DFT results

- amorphous In-Ga-Zn oxide (In:Ga:Zn = 3:1:2), O atom (bonded to 3 In and 1 Ga; 3.23 Å from the defect) at an O vacancy (charge 0; the missing O was bonded to 1 In and 2 Zn; nearest metals Zn at 1.7 Å, Zn at 1.8 Å, In at 1.8 Å, In at 3.2 Å and Ga at 3.5 Å): r2SCAN (remark: not checked against measurements; a learned potential made the glass; with the core hole its sign may differ) initial-state O 1s binding energy relative to the average for oxygen in the defect-free film 0.80 eV, initial-state O 1s core-level binding energy shift relative to the same atom in the defect-free structure -0.01 eV
- Ag at the coincidence interface of Cu(111) with two sheets of 2H-MoS2, one solute atom per 1.04 nm², matched at 19:12 surface cells, rotated by 6.6°, MoS2 strained by -0.2% and -0.2%: r2SCAN+rVV10 (remark: the same calculation in r2SCAN missed its lab check; an idealized interface, with no sites tried inside the MoS2; includes a transfer of charge that parted faces wouldn't have) Rice-Wang change in cleavage work per impurity atom (negative when embrittling), impurity left on the MoS₂ side of the cleaved interface 1.96 eV, ΔW_sep/A, solute on the MoS₂ fracture surface 0.30 J m-2
- the gas-phase ligand exchange Ir(acac)(cod) + TiCl4 → Ir(cod)Cl + Ti(acac)Cl3, acac: acetylacetonate, cod: 1,5-cyclooctadiene: PBE0-D3(BJ)//ωB97X-D3(BJ) (remark: not checked against measurements) enthalpy of reaction at 298 K 34.6 kJ mol⁻¹
- CoSi₂, open step edge parallel to [112̄] between (111) terraces, fluorite structure, unreconstructed, terrace ending in a whole Si-Co-Si layer, one layer high, from the vicinal (597) surface with terraces 13.2 Å wide, second lowest-energy edge termination in PBEsol at midway chemical potentials, whose least coordinated atom is Si with 5 neighbours, stoichiometric: RPBE on rescaled PBEsol geometries (remark: the same calculation in r2SCAN+rVV10 missed its lab check) step energy per repeat unit along the edge 1480 meV, step energy per unit length 224.4 meV/Å
- gallium zinc oxide (amorphous, 1 Ga per 2 Zn), O atom (bonded to 4 Zn; 3.15 Å from the defect) at interstitial H (charge -1; as a hydroxyl; nearest metals Zn at 2.4 Å, Zn at 2.4 Å, Zn at 2.4 Å, Zn at 2.7 Å and Ga at 2.9 Å): r2SCAN (remark: not checked against measurements; a learned potential made the glass; it may ionize in a larger cell; metals trap two of the electrons, and in HSE06 such forms are almost never as stable as charge +1; includes a lasting rearrangement of the glass; without the cell's charged background, about 0.2 eV higher per unit of positive charge; with the core hole its sign may differ) initial-state O 1s binding energy relative to the average for oxygen in the defect-free film -0.26 eV, initial-state O 1s core-level binding energy shift relative to the same atom in the defect-free structure -0.44 eV
- wurtzite AlN in P63mc, Ge on Al's site next to a vacancy of Al, charge -1, spin 1/2, about Cs symmetry, nucleus: Ge with 4 N at 1.79 to 1.91 Å, part of the defect, 4.9 Å from the atom with the most spin: PBEsol on HSE06 geometries ⁷³Ge quadrupolar coupling constant 37.3 MHz, spin density integrated over the atom's Voronoi cell 0.000 electrons
- sinoite (Si₂N₂O), aluminum-aluminum pair (Al_Si–Al_Si), charge -1, spin 1/2, about C1 symmetry, nucleus: N with 1 Si at 1.73 Å and 2 Al at 1.87 to 1.88 Å, with the most spin: HSE06 ¹⁴N A-tensor eigenvalue of smallest magnitude -15.6 MHz, ¹⁴N principal hyperfine coupling constant (middle by magnitude) -15.7 MHz, largest-magnitude principal value of the ¹⁴N hyperfine tensor 99.6 MHz, core-polarization correction to the ¹⁴N Fermi-contact hyperfine coupling -37.7 MHz
- clean (1̄11)-oriented monoclinic ZrO₂ surface, surface Zr atom (bonded to 6 O, and to F of the adsorbate; 1.1 Å below the adsorbate-free surface's top heavy atom) beside intact adsorbed XeF2, coverage 0.75 per nm²: HSE06 ΔSCF on r2SCAN+rVV10 geometries (remark: its lab check passed, but had no case like this; at best metastable, as a reacted form is lower; less sure for a transition metal in a compound) zirconium 3d5/2 core-electron binding energy shift (ΔCEBE) from the same level in the substrate 0.34 eV
- a-TiO₂(001) (a = anatase), initially bare, with 3.1 O per nm² each replaced by 2 F, reaction O(surface) + 2 HF(g) → 2 F(surface) + H2O(g), 1.28 nm² cell: (RPA+rSE)@PBEsol//r2SCAN+rVV10 (remark: not checked against measurements; rSE may overbind here; the starting surface has a lower form) average reaction energy from zero to this coverage -2.36 eV
- F⁻-mediated oxidation of the Si-Si linkage of cluster SiH(OH)₂-SiH₃ (silicon model) by H₂O₂ in H2O, 3 further explicit waters, etchant at 1 mol/L, its parts already together, multistep oxidation: B3LYP-D4/C-PCM (remark: this method missed its lab check) free energy difference at 25 °C between the two points that fix the ωB97M-V barrier (upper minus lower) 57.5 kJ mol⁻¹
- amorphous InGaZnO4, O atom (bonded to 2 In and 2 Ga; 2.76 Å from the defect) at an O vacancy holding one H (charge -1; as H on metal; the missing O was bonded to 3 In and 1 Zn; nearest metals In at 2.1 Å, In at 2.1 Å, In at 2.4 Å, Zn at 2.4 Å and Zn at 3.0 Å): r2SCAN (remark: such values missed their lab check; a learned potential made the glass; it may ionize in a larger cell; metals trap two of the electrons, and in HSE06 such forms are almost never as stable as charge +1) NQCC C_Q for ¹⁷O 3.16 MHz, EFG asymmetry parameter η 0.36
- BH₂OC(CH₃)(CHC(CH₃)(O))* → acac* + BH₂* on Rh(111), acac: acetylacetonate: harmonic transition-state theory on r2SCAN+rVV10//rev-vdW-DF2 (remark: the same calculation in rev-vdW-DF2 missed its lab check on barriers; a lower, chelated state may have been missed; the slab's lower magnetic state isn't used) log₁₀ of the forward rate constant kf (s⁻¹) at 200 °C 6.5, log₁₀ of the forward rate constant kf (s⁻¹) at 300 °C 7.7, log₁₀ of the forward rate constant kf (s⁻¹) at 400 °C 8.5
- RhAl in Pm3̄m, randomly distributed F_Rh substitutional defects, 6.1 per 100 lattice sites, or 12% of the Rh sites: PBEsol (remark: many defects may have changed form on relaxing) root mean square deviation (RMSD) of atomic positions from the lattice sites 0.29 Å, largest principal strain against the perfect crystal at equal volume, in any cell, uncertain by up to 2 points 0.6 %
- α-cristobalite SiO2(101) with 4.9 single silanols per nm², band of the Si-O stretch of O bonded to Mg and Si (one mode per cell) at the reacting site after the step Mg-O-H* + HfCl4 → Mg-O-HfCl3* + HCl (earlier: MgCp2 binds at O-H and loses Cp as CpH, then H2O replaces the grafted group's Cp with OH, releasing CpH), 1.6 nm² cell: PBEsol (remark: the product may have lower forms) average length of the stretching bonds 1.579 Å
- fluorinated (1̄11) surface of monoclinic HfO₂, carrying 18.3 F per nm², after 4.6 exchanges per nm², each of an O for 2 F, one impact of a neutral 25 eV Ar atom, incident along the normal, on a line that passes 0.85 Å from F 2.1 Å below the top and 1.61 Å from Hf 2.9 Å below the top, slab at 0 K: r2SCAN molecular dynamics (remark: the total energy wasn't well conserved; one trajectory, not a mean) E_kin of the remaining atoms at the final time step (343 fs) 7.08 eV, increase in potential energy at the end of the 343 fs run 9.34 eV, cumulative energy removed by heat-bath damping at the end of the run (t = 343 fs) 7.16 eV
- regular As–As bond with an extra F near the interface of As-terminated GaAs(001) capped by Al₂O₃, 1.0 Å into the GaAs from interface 1, the upper As-terminated (001) face of GaAs against Al2O3: HSE06 (remark: one site in one model; the passivant doesn't stay bonded at the defect; the defect moves or rebonds away from this site; this method missed its lab check) one third of the trace of the 75As hyperfine tensor A, atom with the most spin, charge state 0 136.7 MHz
- α-Al2O3 in R-3c, Co on Al's site, charge -1, spin 3/2, about C3 symmetry, nucleus: Co with 6 O at 1.97 to 2.14 Å, part of the defect and with the most spin: DD-PBE0 on HSE06 geometries (remark: not checked against measurements) quadrupolar coupling constant CQ of ⁵⁹Co 118 MHz
- a single Ru adatom at a B step (with a triangular microfacet) of Pd(111): PBEsol (remark: the same calculation in r2SCAN+rVV10 missed its lab check on metal adatoms; the adatom is metastable, as it's lower once it enters or rearranges the surface; the program warned about an electronic state) adsorption energy at the step foot, relative to the free atom (negative = bound) -5.867 eV
- wurtzite ZnO in P6₃mc, nitrogen-sulfur pair (N_O–S_O), charge +2, spin 1/2, about C1 symmetry, nucleus: O with 4 Zn at 1.95 to 2.00 Å, 3.85 Å from the atom with the most spin: DD-PBE0 on HSE06 geometries isotropic ¹⁷O hyperfine constant A_iso -13.7 MHz, ¹⁷O anisotropic HFCC A_aniso (A∥ = A_iso + 2A_aniso) -6.60 MHz, ¹⁷O CQ -1.04 MHz, spin density integrated over the atom's Voronoi cell 0.040 electrons
- zero-bias MIM junction of FE HfO₂(001) (Pca2_1) with Mo(110) on both sides, 8 cation planes thick, bcc Mo strained to fit the film, abrupt single-domain model, polarization counted from cubic fluorite, with 1/2 O added and 1/2 H added for each outermost cation at its top interface, polarized away from the top interface: PBEsol on r2SCAN+rVV10 geometries (remark: not checked against measurements) top-contact Schottky barrier for electrons minus that of the stoichiometric contact -0.02 eV
- In-Ga-Zn oxide (amorphous, 1:4:1 metal atomic ratio), Zn atom (bonded to 4 O; 2.21 Å from the defect) at an O vacancy holding one H (charge +1; as H on metal; the missing O was bonded to 1 In, 1 Ga and 1 Zn; nearest metals Ga at 1.9 Å, In at 2.1 Å, Zn at 2.2 Å, Ga at 3.5 Å and Zn at 3.6 Å): r2SCAN (remark: not checked against measurements; a learned potential made the glass; without the cell's charged background, about 0.2 eV higher per unit of positive charge; with the core hole its sign may differ) initial-state Zn 1s binding energy relative to the average for zinc in the defect-free film 0.12 eV, initial-state Zn 1s core-level binding energy shift relative to the same atom in the defect-free structure 0.64 eV
- RuAl in Pm-3m, Ga migration by the vacancy mechanism, on Ru's site, paired with a vacancy of Ru: optB86b-vdW on r2SCAN geometries (remark: the same calculation in r2SCAN missed its lab check; an upper bound) extrinsic diffusion activation energy (fixed vacancy concentration) 2.10 eV
- carbon-doped oxide (SiCOH) with one CH3 per Si (amorphous Si₂₂C₂₂O₃₃H₆₆ model), reaction Si-CH3 + CH3OH → Si-OCH3 + CH4 of one molecule with one Si-CH3 bond, at one 1.84 Å bond picked as typical, with the attacked Si bonded to 3 O and 1 C, and the leaving C to 3 H and 1 Si at angles of 110°, 111° and 112° to the bond: PBE0-D3(BJ) on r2SCAN+rVV10 geometries (remark: the glass is a bond-switching model) calculated band gap Eg at Γ of the pristine host (no molecule present) 7.66 eV, calculated band gap Eg of the simulation cell (Γ point, pre-reactive complex) 7.51 eV, calculated Eg (Γ point, TS) 6.97 eV, calculated Γ-point electronic gap of the cell in the reaction's final state 7.69 eV
- indium gallium oxide (amorphous, 1 In per 2 Ga), Ga atom (bonded to 4 O; 3.86 Å from the defect) at an O vacancy holding one H (charge +1; as H on metal; the missing O was bonded to 1 In and 2 Ga; nearest metals Ga at 1.8 Å, Ga at 1.9 Å, In at 2.1 Å, Ga at 3.0 Å and Ga at 3.3 Å): LAK on r2SCAN geometries (remark: such values missed their lab check; a learned potential made the glass) ⁷¹Ga quadrupolar coupling constant C_Q -20.8 MHz